Simulation summary

[r²SCAN+rVV10] planar-constrained hexagonal h-GaN with 8.33% of the cations replaced by Ca and 8.33% by Si, stress-free, Ga40Ca4Si4N48 SQS supercell, one configuration: CN_eff(Ga) = 3.8, mean interatomic distance from Ga to its bonded neighbors = 1.969 Å, CN_eff(Ca) = 4.6, mean interatomic distance from Ca to its bonded neighbors = 2.241 Å, CN_eff(Si) = 4.4, mean interatomic distance from Si to its bonded neighbors = 1.855 Å
[r²SCAN+rVV10] (Zn, Ta)-codoped GaN in the rocksalt structure (4.17% and 2.08% of cation sites, respectively), stress-free, Ga45Zn2TaN48 SQS supercell, one configuration: CN_eff(Ga) = 5.9, mean interatomic distance from Ga to its bonded neighbors = 2.106 Å, CN_eff(Ta) = 6.0, mean interatomic distance from Ta to its bonded neighbors = 2.091 Å, CN_eff(Zn) = 6.0, mean interatomic distance from Zn to its bonded neighbors = 2.191 Å
[r²SCAN+rVV10] indium-doped wurtzite GaN (41.7% of cation sites), stress-free, Ga28In20N48 SQS supercell, one configuration: CN_eff(Ga) = 4.0, mean interatomic distance from Ga to its bonded neighbors = 1.965 Å, CN_eff(In) = 4.0, mean interatomic distance from In to its bonded neighbors = 2.133 Å, CN_eff(N) = 3.8, mean interatomic distance from N to its bonded neighbors = 2.016 Å
[r²SCAN+rVV10] wurtzite GaN co-doped with Zn (12.5% of cation sites) and Zr (12.5% of cation sites), stress-free, Ga36Zn6Zr6N48 SQS supercell, one configuration: CN_eff(Ga) = 3.9, mean interatomic distance from Ga to its bonded neighbors = 1.951 Å, CN_eff(Zr) = 3.9, mean interatomic distance from Zr to its bonded neighbors = 2.061 Å, CN_eff(Zn) = 3.9, mean interatomic distance from Zn to its bonded neighbors = 2.031 Å
[r²SCAN+rVV10] rock salt GaN with Mg on 4.17% of the cation sites and Hf on 4.17% of the cation sites, stress-free, one quasi-random Ga44Mg2Hf2N48 cell: CN_eff(Ga) = 5.9, mean interatomic distance from Ga to its bonded neighbors = 2.109 Å, CN_eff(Hf) = 6.0, mean interatomic distance from Hf to its bonded neighbors = 2.168 Å, CN_eff(Mg) = 6.0, mean interatomic distance from Mg to its bonded neighbors = 2.189 Å
[r²SCAN+rVV10] Ge-doped layered hexagonal GaN with charge-compensating cation vacancies (Ge on 12.5%, vacancies on 4.17% of cation sites), layers held flat, stress-free, Ga40Ge6N48 SQS supercell, one configuration: CN_eff(Ga) = 3.6, mean interatomic distance from Ga to its bonded neighbors = 1.934 Å, CN_eff(Ge) = 3.9, mean interatomic distance from Ge to its bonded neighbors = 1.886 Å, CN_eff(N) = 3.5, mean interatomic distance from N to its bonded neighbors = 1.928 Å
[r²SCAN+rVV10] rock salt GaN with Zn on 25% of the cation sites and Zr on 25% of the cation sites, stress-free, one quasi-random Ga24Zn12Zr12N48 cell: CN_eff(Ga) = 5.6, mean interatomic distance from Ga to its bonded neighbors = 2.120 Å, CN_eff(Zr) = 5.8, mean interatomic distance from Zr to its bonded neighbors = 2.194 Å, CN_eff(Zn) = 5.6, mean interatomic distance from Zn to its bonded neighbors = 2.217 Å
[r²SCAN+rVV10] (Mg, Ti)-codoped GaN in the rocksalt structure (12.5% and 12.5% of cation sites, respectively), stress-free, Ga36Mg6Ti6N48 SQS supercell, one configuration: CN_eff(Ga) = 5.9, mean interatomic distance from Ga to its bonded neighbors = 2.106 Å, CN_eff(Ti) = 5.7, mean interatomic distance from Ti to its bonded neighbors = 2.073 Å, CN_eff(Mg) = 6.0, mean interatomic distance from Mg to its bonded neighbors = 2.172 Å
[r²SCAN+rVV10] polar orthorhombic (Pca21) ZrO2 with Ga on 3.12% of the cation sites and F on 1.56% of the anion sites, stress-free, one quasi-random Zr31GaO63F cell: CN_eff(Ga) = 4.7, mean interatomic distance from Ga to its bonded neighbors = 1.978 Å, CN_eff(Zr) = 6.7, mean interatomic distance from Zr to its bonded neighbors = 2.144 Å, CN_eff(O) = 3.4, mean interatomic distance from O to its bonded neighbors = 2.138 Å
[r²SCAN+rVV10] ytterbium-doped wurtzite GaN (33.3% of cation sites), stress-free, Ga32Yb16N48 SQS supercell, one configuration: CN_eff(Ga) = 4.0, mean interatomic distance from Ga to its bonded neighbors = 1.969 Å, CN_eff(Yb) = 4.0, mean interatomic distance from Yb to its bonded neighbors = 2.187 Å, CN_eff(N) = 3.7, mean interatomic distance from N to its bonded neighbors = 2.014 Å
[r²SCAN+rVV10] perovskite SrTiO3 with 2 substitutional Ga_Ti and 1 V_O in 4 formula units, lowest arrangement found, stress-free, space group Amm2 (remark: not checked against measurements): CN_eff(Ga) = 4.8, maximum deviation of gallium from its ideal crystallographic position = 0.20 Å, ⟨Ti–X⟩ bond length = 1.911 Å, minimum Ti bond distance d_min = 1.775 Å, CN_eff(Ti) = 5.3, maximum deviation of titanium from its ideal crystallographic position = 0.10 Å
[r²SCAN+rVV10] wurtzite GaN with substitutional Zn on 12.5% of cations, charge-compensated by N vacancies on 4.17% of the N sublattice, stress-free, Ga42Zn6N46 SQS supercell, one configuration: CN_eff(Ga) = 3.9, mean interatomic distance from Ga to its bonded neighbors = 1.940 Å, CN_eff(Zn) = 3.2, mean interatomic distance from Zn to its bonded neighbors = 1.958 Å, CN_eff(N) = 4.0, mean interatomic distance from N to its bonded neighbors = 1.942 Å